We ran LDA against the same structure on BaMg<sub>2</sub>P<sub>2</sub> (I4/mmm) (compare: structure) and found that its relative energy ΔE<sub>LDA</sub> with respect to the trial's reported lower-energy structure is 30 meV per atom.
When NaNbO3 (Fd-3m) (compare: structure) is calculated with LDA against the same structure relaxed again, the relative energy ΔE<sub>LDA</sub> with respect to the trial's reported lower-energy structure is 129 meV per atom.